Calculated properties

r²SCAN+rVV10 gives CsTmZnSe3 (space group Cmcm) (at 600 K) a frequency below which phonons contribute 50% of κ_L in 100 nm grains of 44 cm-1 and a frequency below which phonons contribute 90% of κ_L in 100 nm grains of 133 cm-1.
r²SCAN gives Fe2CoGe (space group F-43m) a ΔE_f of -0.09 eV/atom.
r²SCAN predicts that BaAl4S7 (space group Pmn21) has a barium phonon band centre of 50 cm-1, an aluminum phonon band centre of 335 cm-1 and a sulfur phonon band centre of 250 cm-1.
r²SCAN gives MnInAlS4 (space group I-4) a √⟨u_c²⟩ of S at 298 K of 0.108 angstrom and a r.m.s. amplitude of thermal vibration of S transverse to the c-axis at T = 298 K of 0.106 angstrom.
HSE06 with spin–orbit coupling gives electrons in Bi3In3S8 (space group R-3m) a peak relaxation-time-normalized power factor at room temperature of 0.32 ×10¹⁰ W/(m K² s), a peak relaxation-time-normalized power factor at 600 K of 0.83 ×10¹⁰ W/(m K² s) and a peak relaxation-time-normalized power factor at 900 K of 1.3 ×10¹⁰ W/(m K² s).
r²SCAN gives La15GdO24 (space group C2) (at 600 K) a third-order anharmonic force in classically sampled thermal configurations as a percent of the harmonic force of 21, a four-phonon share of heat-carrying phonon scattering in per cent of 5 and a coherences' conductivity κ_C as a percentage of total lattice thermal conductivity of 22.
r²SCAN with spin–orbit coupling gives electrons as charge carriers in Rb2(OH)Br (space group P21/m) a 300 K Seebeck coefficient when doped to 1e+18 carriers per cubic centimeter of -377 μV K⁻¹, a 300 K Seebeck coefficient when doped to 1e+19 carriers per cubic centimeter of -189 μV K⁻¹ and a 300 K Seebeck coefficient when doped to 1e+20 carriers per cubic centimeter of -56 μV K⁻¹.
Experiment gives MnP2O6 (amorphous) a refractive index of 1.577 (at 546.06 nm, melt-quenched glass). r²SCAN+U and HSE06 gives MnP2O6 (space group C2/c) a clamped-ion dielectric permittivity ε(∞) of 2.57, a lattice contribution to the permittivity ε_latt of 3.59, an index of refraction of 1.60, a birefringence of 0.020, a below-gap reflectance of 0.054 and a high-frequency polarizability α_∞ of 9.37 Å³ per formula unit.
r²SCAN with spin–orbit coupling gives Sr2Cu2ZrS5 (space group C2/m) (remark: The undoped crystal's own electrons and holes change the coefficient by 10 μV/K or more up to 10¹⁸ per cm³ at 300 K, up to 10¹⁹ at 600 K and up to 10²⁰ at 900 K, and the second set's often at heavier doping and lower temperature too. Those values, of which some even have their sign reversed, hang on the gap, and on giving electrons and holes the same relaxation time. r2SCAN usually makes a gap too narrow. HSE06 gives these bands a gap of 0.91 eV) an intrinsic S at room temperature along the principal axis with the smallest σ of 219 μV K⁻¹, an intrinsic S at T = 600 K along the principal axis with the smallest σ of 164 μV K⁻¹ and an intrinsic S at T = 900 K along the principal axis with the smallest σ of 133 μV K⁻¹.
r²SCAN gives BaGeTeO6 (space group P-31c) a barium phonon band centre of 96 cm-1, a germanium phonon band centre of 278 cm-1, a tellurium phonon band centre of 259 cm-1 and an oxygen phonon band centre of 473 cm-1.
r²SCAN+rVV10 predicts that KLi2(OH)3 (space group P21/m) has a vibrational contribution to the free energy at 50 K of 147 meV per atom, a vibrational contribution to the free energy at 100 K of 146 meV per atom, a vibrational contribution to the free energy at 200 K of 139 meV per atom, a vibrational contribution to the free energy at 298 K of 126 meV per atom, a vibrational contribution to the free energy at 600 K of 56 meV per atom and a vibrational contribution to the free energy at 1000 K of -82 meV per atom.
r²SCAN predicts that BaAl4O7 (space group C2/c) has a percent a-axis strain at 1% volumetric strain of 0.39, a per cent change in b-axis length for a unit-cell volume change of 1 per cent of 0.31 and a percent expansion of the c axis for 1% volume expansion of 0.32.
r²SCAN with spin–orbit coupling predicts that CdZn4O5 (space group I-4m2) (remark: The undoped crystal's own electrons and holes change the coefficient by 10 μV/K or more up to 10¹⁸ per cm³ at 600 K and up to 10¹⁹ at 900 K, and the second set's often at heavier doping and lower temperature too. Those values, of which some even have their sign reversed, hang on the gap, and on giving electrons and holes the same relaxation time. r2SCAN usually makes a gap too narrow. HSE06 gives these bands a gap of 1.88 eV) has an intrinsic a-axis thermopower at 600 K of -475 μV K⁻¹, an intrinsic a-axis thermopower at 900 K of -304 μV K⁻¹, a Seebeck coefficient along c at zero doping and T = 600 K of -514 μV K⁻¹ and a Seebeck coefficient along c at zero doping and T = 900 K of -344 μV K⁻¹.
r²SCAN with spin–orbit coupling predicts that Sn4GeTe4Se (space group R3m) (remark: The undoped crystal's own electrons and holes change the coefficient by 10 μV/K or more up to 10¹⁸ per cm³ at 300 K, up to 10¹⁹ at 600 K and up to 10²⁰ at 900 K, and the second set's often at heavier doping and lower temperature too. Those values, of which some even have their sign reversed, hang on the gap, and on giving electrons and holes the same relaxation time. r2SCAN usually makes a gap too narrow. HSE06 gives these bands a gap of 0.17 eV) has a σ/τ (undoped, 300 K) of 0.24 ×10¹⁸ per Ω m s, a σ/τ (undoped, 600 K) of 1.6 ×10¹⁸ per Ω m s and a σ/τ (undoped, 900 K) of 4.5 ×10¹⁸ per Ω m s.
r²SCAN predicts that K3B6O10Cl (space group R3m) has a theoretical E_g (nonpolar reference) of 4.13 eV.
r²SCAN predicts that Ba3SrRe2O9 (space group P63/m) has an E_above_hull of 15 meV per atom, a cohesive energy (E_coh) of 5.81 eV/atom, a ρ of 7.26 g/cc and a formation energy per atom including spin-orbit coupling of -2.562 eV/atom.